Calculated properties

crystal, space group, system, method, remark, result, experiment
LuSBr, "Pmmn, no. 59", "neutral V_{S} defect, calculated in a cell of 24 atoms", DFT (PBEsol), -, calculated largest gap near E_F 2.011 eV; calculated HOMO-LUMO gap 0.619 eV, -
K3Ag5F8, "Amm2, no. 38", -, DFT (PBEsol), -, m_h* (harmonic average over directions) 2.308 mₑ, -
ScPtAgIn, F-43m, "(110) surface, 11.6 Å film", TM, doubtful, DOS within ~0.2 eV of E_F 0.522 states/eV per atom, -
Sn4BiP2, C2/m, -, DFT (PBEsol), -, unit cell dimension a 6.872 angstrom; length of lattice vector b 3.993 angstrom; c 12.96 angstrom; density ρ 7.081 g/cm^3; mean nearest-neighbour (NN) spacing 2.809 angstrom; mean interatomic distance between phosphorus and its 6 nearest neighbouring atoms 2.774 angstrom, -
Ti2Pd2Sn, R-3m, -, hybrid DFT (HSE06), doubtful: it includes the strain energy of another functional's geometry, heat of formation -0.7 eV atom⁻¹, -
Y4NbN5, I4, -, DFT (PBEsol), -, mean atomic volume 13 Å³ per atom, -
K4ZnSb2, "R-3m, no. 166", "(10-10) facet, 8.6 Å thick layer", PET-OMat-S+D3(BJ) (machine-learned potential), -, surface energy 0.4 J m-2, -
MnSnSb2O8, "Cmmm, no. 65", "(010) facet, 3.4 Å thick layer", DFT (PBEsol), not the ground state, net magnetization 0.3 μ_B/atom, -
Pd2AsTe, "P21/c, no. 14", -, DFT (r2SCAN), -, smallest interatomic separation 2.528 angstrom, -
Nb2SC MAX phase, P63/mmc, "neutral C vacancy, 32-atom cell", DFT (PBEsol), -, average outward movement of the atoms coordinating the defect site -0.029 angstrom; maximum host-atom displacement Δr_max 0.056 angstrom, -
Pt7Ga2Sn, "I4/mmm, no. 139", "(100) facet, 6.1 Å thick layer", hybrid DFT (HSE06), -, workfunction 5.0 eV, -
GaSF, "R3m, no. 160", -, PET-MAD-S 1.6+D3(BJ) (machine-learned potential), -, mean atomic volume 19 Å³ per atom, -
CuAl2-type Cr2B, -, "(101) facet, 9.8 Å thick layer", DFT (r2SCAN), -, mean nearest-neighbour (NN) spacing 2.084 angstrom; film thickness (nucleus to nucleus) 8.362 angstrom; smallest interatomic separation 1.938 angstrom, -
ScNbPt2Sn2, Pmn21, "neutral Sn-on-Pt antisite (next to 1 Nb, 3 Sc and 4 Sn), 24-atom cell, from the pure elements", DFT (r2SCAN), -, E_f 5.7 eV, -
hcp Ag, "P63/mmc, no. 194", "(10-11) facet, 8.8 Å thick layer", SCC-DFTB (tight binding), -, calculated band gap 0.0 eV, "bulk Ag (Fm-3m): band gap = 0 eV (a metal, no gap)"
ZnTiO3, "P-1, no. 2", "(100) facet, 9.9 Å thick layer", optB86b-vdW, -, ionisation energy 6.6 eV, -
L10 NiFe, P4/mmm, "Au substituting for Ni, 1 in 16", DFT (PBEsol), -, DOS within ~0.4 eV of E_F 0.792 states/eV per atom; spin polarization P close to the Fermi level -29.94 %; net magnetic moment of the simulation cell (spin only) 50.88 μ_B; highest spin magnetic moment among all atomic sites 2.629 μ_B, -
TiAu, -, "slab model of the (100) surface, around 14 angstroms thick, outermost gold swapped out for copper", DFT (r2SCAN), -, net magnetization 0.7 μ_B/atom, -
TiTaCo2, "P4/mmm, no. 123", "(110) facet, 6.0 Å thick layer", DFT (r2SCAN), -, surface energy 2.4 J m-2, -
Y2PtPd3In2, "P3m1, no. 156", "Pb_{In} defect (next to 6 Pd), 1 in every 8 substituted", N12, -, DOS within ~0.4 eV of E_F 0.563 states/eV per atom, -
stannite Cu2ZnSiTe4, -, "Mo_{Zn} defect, 1 in every 4 substituted", DFT (r2SCAN), -, "unit cell dimension a 6.013 angstrom; c 11.83 angstrom; doped-site bond distance d_avg, averaged over the 4 nearest neighbours 2.636 angstrom; volume change per atom 0.566 %", -
Mn6BGe2, P-62m, "neutral Mn vacancy (13-fold site), 27-atom cell, from the pure elements", hybrid DFT (HSE06), doubtful: it includes the strain energy of another functional's geometry, E_f 0.9 eV, -
RbF2, "I4/mmm, no. 139", "Cs_{Rb} defect, 1 in every 8 substituted", r²SCAN+D3(BJ)+SOC, -, ΔE_sub -0.3 eV, -
ZrPtSSe3, -, two-dimensional crystal, HISS+SOC, doubtful, EA 4.6 eV, -
Mg3Zn2CdSe3Te3, Cm, -, DFT (PBEsol), -, B_0 47 GPa, -
Ba2Al3GaO8, "P3, no. 143", -, WC, doubtful: it includes the strain energy of another functional's geometry, heat of formation -2.8 eV atom⁻¹, -
Sc6Sn2Si, "P-62m, no. 189", -, DFT (r2SCAN), -, unit cell dimension a 7.718 angstrom; c 3.917 angstrom; density ρ 4.398 g/cm^3; mean nearest-neighbour (NN) spacing 2.877 angstrom; smallest interatomic separation 2.761 angstrom, -
Hf2FePtSb2, "I-42d, no. 122", "(110) facet, 10.9 Å thick layer", hybrid DFT (HSE06), doubtful: it includes the strain energy of another functional's geometry, surface energy 1.8 J m-2, -
Cd2Hg2S3Se, Pm, "I substituting for Se, 1 in 4", DFT (r2SCAN), doubtful, ΔE_sub 0.4 eV, -
ZrPt2Se4Te2, "P3m1, no. 156", "neutral Zr_{Pt} defect (next to 3 Se and 3 Te), calculated in a cell of 36 atoms", rev-vdW-DF2, -, DOS within ~0.4 eV of E_F 0.272 states/eV per atom, -
chalcopyrite CuAlTe2, -, -, hybrid DFT (HSE06), -, calculated largest gap near E_F 2.174 eV; calculated HOMO-LUMO gap 2.174 eV, band gap = 2.06 eV (approximate)
BaMnP2Se8, P-3, "(10-10) surface, 10.5 Å film", hybrid DFT (HSE06), -, EA 5.6 eV, -